Simulation summary

| Crystal | Symmetry | System | Method | Remark | Result |
|---|---|---|---|---|---|
| MgY<sub>2</sub>NiAg intermetallic | Cmmm | +1.5% equibiaxial strain in (100) | PET-OMat-S (machine-learned potential) | - | ΔE vs. the undeformed cell 2.803 meV per atom; ⟨σ<sub>∥</sub>⟩ (tension positive) 1.311 GPa |
| Ti<sub>2</sub>NbWCo<sub>8</sub> intermetallic | Pmm2 | +1% equibiaxial strain in (010) | SevenNet-l3i5 (machine-learned potential) | - | ΔE vs. the undeformed cell 2.616 meV per atom; ⟨σ<sub>∥</sub>⟩ (tension positive) 3.301 GPa |
| Pt<sub>3</sub>S<sub>2</sub>Se<sub>4</sub> | R3 | -2% equibiaxial strain in (0001) | PBE+D3(BJ) | - | ΔE vs. the undeformed cell 9.610 meV per atom; ⟨σ<sub>∥</sub>⟩ (tension positive) -4.086 GPa |
| Pb3Ti2SnO9 | P4mm | -2.4% biaxial strain in the (001) plane, other dimensions held | DFT (r2SCAN) | - | ΔE vs. the undeformed cell 20.05 meV per atom; ⟨σ<sub>∥</sub>⟩ (tension positive) -10.43 GPa |
| cadmium zinc sulfide (Cd<sub>2</sub>ZnS<sub>3</sub>) | I-4m2 | -1.5% equibiaxial strain in (001) | AM05 | - | ΔE vs. the undeformed cell 2.111 meV per atom; ⟨σ<sub>∥</sub>⟩ (tension positive) -0.959 GPa |
| cobalt nickel silicide (CoNi<sub>2</sub>Si<sub>6</sub>) | P-3m1 | -1.5% equibiaxial strain in (0001) | PET-MAD-S 1.6 (machine-learned potential) | - | ΔE vs. the undeformed cell 6.242 meV per atom; ⟨σ<sub>∥</sub>⟩ (tension positive) -5.428 GPa |
| potassium thallium aluminum fluoride (KTlAl<sub>2</sub>F<sub>8</sub>) | Cmmm | +1% equibiaxial strain in (001) | PET-OMat-S (machine-learned potential) | - | ΔE vs. the undeformed cell 0.891 meV per atom; ⟨σ<sub>∥</sub>⟩ (tension positive) 0.983 GPa |
| SiO2 | C2/c | -1.5% uniaxial strain along [010] | MACE-MPA-0+D3(BJ) (machine-learned potential) | - | ΔE vs. the undeformed cell 0.520 meV per atom; σ (uniaxial, tension positive) -0.815 GPa |
| tantalum(III) nitride | P6<sub>3</sub>/mmc | -3% equibiaxial strain in (0001) | PET-OMat-S (machine-learned potential) | - | ΔE vs. the undeformed cell 44.25 meV per atom; ⟨σ<sub>∥</sub>⟩ (tension positive) -22.21 GPa |
| δ′-dititanium nitride | I4<sub>1</sub>/amd | -1.5% biaxial (100) strain at constant perpendicular cell length | GFN1-xTB (tight binding) | - | ΔE vs. the undeformed cell 6.048 meV per atom; ⟨σ<sub>∥</sub>⟩ (tension positive) -6.541 GPa |
| Ge2Si3 | R3m | +3% biaxial strain in the (0001) plane | PET-OMat-S (machine-learned potential) | - | ΔE vs. the undeformed cell 20.83 meV per atom; ⟨σ<sub>∥</sub>⟩ (tension positive) 4.847 GPa |
| Mo<sub>2</sub>SSe<sub>2</sub>Te | P3m1 | +1.5% biaxial (0001) strain at constant perpendicular cell length | PET-MAD-S 1.6+D3(BJ) (machine-learned potential) | - | ΔE vs. the undeformed cell 5.009 meV per atom; ⟨σ<sub>∥</sub>⟩ (tension positive) 2.599 GPa |
| GeSi2 | C2/m | +1.5% biaxial strain in the (001) plane | PET-MAD-S 1.6 (machine-learned potential) | - | ΔE vs. the undeformed cell 4.390 meV per atom; ⟨σ<sub>∥</sub>⟩ (tension positive) 2.236 GPa |
| In2Ga3AlN6 | Cm | -1.5% biaxial strain in the (001) plane | GFN1-xTB (tight binding) | - | ΔE vs. the undeformed cell 2.965 meV per atom; ⟨σ<sub>∥</sub>⟩ (tension positive) -2.278 GPa |
| MgO<sub>4</sub>SiZn | Imma | -1.2% strain applied along the [010] axis | DFT (r2SCAN) | - | ΔE vs. the undeformed cell 1.213 meV per atom; σ (uniaxial, tension positive) -3.316 GPa |
| tetragonal Mg4SSeTe2 | No. 111 | -0.5% isotropic strain within the (001) plane | SCAN | - | ΔE vs. the undeformed cell 0.218 meV per atom; ⟨σ<sub>∥</sub>⟩ (tension positive) -0.225 GPa |
| AlBNP | P-6m2 | [11-20] axis strained by +2%, remaining dimensions unchanged | PBE+D3(BJ) | - | ΔE vs. the undeformed cell 7.470 meV per atom; σ (uniaxial, tension positive) 8.504 GPa |
| boron nitride | P-6m2 | +3% biaxial (0001) strain at constant perpendicular cell length | GFN1-xTB (tight binding) | - | ΔE vs. the undeformed cell 51.21 meV per atom; ⟨σ<sub>∥</sub>⟩ (tension positive) 27.46 GPa |
| GaIn<sub>3</sub>S<sub>2</sub>Se<sub>2</sub> | P3m1 | -1% equibiaxial strain in (0001) | r2SCAN+rVV10 | - | ΔE vs. the undeformed cell 1.836 meV per atom; ⟨σ<sub>∥</sub>⟩ (tension positive) -1.066 GPa |
| 2H-molybdenum(IV) telluride | - | +2% equibiaxial strain in (0001) | rev-vdW-DF2 | - | ΔE vs. the undeformed cell 8.881 meV per atom; ⟨σ<sub>∥</sub>⟩ (tension positive) 2.807 GPa |
| Nb3WNi4Si4 | Pm | -2.4% biaxial strain in the (001) plane, other dimensions held | PET-MAD-S 1.6 (machine-learned potential) | - | ΔE vs. the undeformed cell 23.89 meV per atom; ⟨σ<sub>∥</sub>⟩ (tension positive) -12.94 GPa |
| strontium titanium trioxide | Amm2 | -2% equibiaxial strain in (010) | rigid-ion Morse (force field) | doubtful | ΔE vs. the undeformed cell 11.18 meV per atom; ⟨σ<sub>∥</sub>⟩ (tension positive) -7.646 GPa |
| HgZn3Se2Te2 | P3m1 | +3% biaxial strain in the (0001) plane, other dimensions held | PBEsol+U | - | ΔE vs. the undeformed cell 15.41 meV per atom; ⟨σ<sub>∥</sub>⟩ (tension positive) 3.003 GPa |
| Li4PbSe2I2 | P4/mmm | +1.2% uniaxial strain along [100] | PET-MAD-S 1.6 (machine-learned potential) | - | ΔE vs. the undeformed cell 0.342 meV per atom; σ (uniaxial, tension positive) 0.335 GPa |
| lead mercury selenide (PbHgSe<sub>2</sub>) | - | isolated sheet, -0.75% in-plane biaxial strain | PET-MAD-S 1.6 (machine-learned potential) | - | ΔE vs. the undeformed cell 0.873 meV per atom; average in-plane stress (tensile positive) -0.464 N/m |
| Co<sub>2</sub>AgCu intermetallic | P2/m | +1.5% equibiaxial strain in (001) | PET-OMat-S (machine-learned potential) | - | ΔE vs. the undeformed cell 5.627 meV per atom; ⟨σ<sub>∥</sub>⟩ (tension positive) 4.458 GPa |
| aluminum gallium phosphide (AlGa<sub>2</sub>P<sub>3</sub>) | I-4m2 | +1% equibiaxial strain in (001) | GFN1-xTB (tight binding) | - | ΔE vs. the undeformed cell 1.395 meV per atom; ⟨σ<sub>∥</sub>⟩ (tension positive) 1.009 GPa |
| zinc monoxide | - | -1.6% strain applied along the [1-100] axis | PBE+U | - | ΔE vs. the undeformed cell 1.402 meV per atom; σ (uniaxial, tension positive) -2.092 GPa |
| ZrTiO4 | Pmn21 | +2% biaxial strain in the (001) plane | rigid-ion Morse (force field) | - | ΔE vs. the undeformed cell 5.631 meV per atom; ⟨σ<sub>∥</sub>⟩ (tension positive) 2.322 GPa |
| SSeSn<sub>2</sub> | R-3m | -3% equibiaxial strain in (10-10) | DFT (PBE) | - | ΔE vs. the undeformed cell 12.52 meV per atom; ⟨σ<sub>∥</sub>⟩ (tension positive) -2.470 GPa |
| bismuth indium gallium selenide (BiIn<sub>2</sub>GaSe<sub>6</sub>) | R3 | under +1.8% shear between [11-20] and [0001] | DFT (PBE) | - | ΔE vs. the undeformed cell 0.418 meV per atom; τ 0.280 GPa |
| BrC<sub>2</sub>IY<sub>2</sub> | - | isolated sheet, uniaxial ΔL/L<sub>0</sub> = -3% along the in-plane direction orthogonal to a shortest lattice vector | DFT (PBE) | - | ΔE vs. the undeformed cell 4.201 meV per atom; uniaxial membrane stress (negative in compression) -1.669 N/m |